Computed values

| crystal | space group | system | functional | remark | result |
|---|---|---|---|---|---|
| gaseous SnMe(OMe)3 | - | name: trimethoxo(methyl)tin | r2SCAN-D4//ωB97X-D3(BJ) | not checked against measurements | vertical ionization energy 8.91 eV; adiabatic ionization energy 8.67 eV; adiabatic electron affinity 0.80 eV; anion vertical detachment energy 2.14 eV |
| H-passivated Si0.5Ge0.5(100)-2×1 (1 H/dimer atom) at an added O coverage of 19.6 atoms nm⁻² | - | 1.23 nm² surface cell | HSE06//r2SCAN+rVV10 | a rebuilt layer, which a real surface needn't reach; one random arrangement of the alloy; r2SCAN+rVV10 missed its lab check on level shifts | highest occupied level of the slab's upper half (relative to vacuum) -5.38 eV; lowest unoccupied level of the slab's upper half (relative to vacuum) -3.48 eV |
| reaction Ru(dmpd)* + O* → Ru* + CH3C(CH2)CHC(CH3)CH2O* on Ru(10-11) | - | dmpd: 2,4-dimethylpentadienyl | harmonic transition-state theory on RPBE//rev-vdW-DF2 | the saddle is only one stage's, and another may be higher; a much lower path may exist; DFT didn't follow the whole path | log10 of the forward rate constant in s⁻¹ (200 °C, per site at unit coverages) -17.9; log10 of the forward rate constant in s⁻¹ (300 °C, per site at unit coverages) -12.3; log10 of the forward rate constant in s⁻¹ (400 °C, per site at unit coverages) -8.3; log10 of the backward rate constant in s⁻¹ (300 °C, per site at unit coverages) -1.7 |
| alpha-Al2O3 | R-3c | Mg on Al's site next to a vacancy of O, charge 0, spin 1/2, about C1 symmetry | r2SCAN on HSE06 geometries | - | net spin on all the Al atoms 0.51 electrons; net spin on all the Mg atoms 0.17 electrons; net spin on all the O atoms 0.32 electrons |
| bare W(110) surface | - | ordered monolayer of the carboxylic acid C13H10O2 (R-COOH → RCOO* + ½ H2, R = biphenyl-4-yl), 4.72 molecules/nm², 2 per cell | BEEF-vdW on rev-vdW-DF2 geometries | this kind of calculation missed its lab check; such changes were mostly too negative | change in work function on coating -2.08 eV |
| gaseous SiF3 | - | name: silicon trifluoride | r2SCAN-D4//ωB97X-D3(BJ) | - | adiabatic ionization energy 9.25 eV |
| P21/c monoclinic phase of Hf0.5Zr0.5O2 with Ge dopants occupying 6.25% of cation sites | - | in-plane lattice fixed to the polar phase's (001) plane at +2% biaxial strain, most stable orientation of this phase, one Hf15Zr15Ge2O64 special quasirandom structure | PBEsol | not checked against measurements | shortest edge of the pseudocubic cell 5.097 Å; middle edge of the pseudocubic cell 5.115 Å; longest edge of the pseudocubic cell 5.372 Å |
| amorphous MoO3 with 4.1 OH per nm² (a model of molybdenum's native oxide) | - | HfCl4 adsorbed, 1.46 nm² cell | optB88-vdW//r2SCAN+rVV10 | not checked against measurements; one patch of a glass that a learned potential made | molecular adsorption energy (negative if bound) -1.10 eV |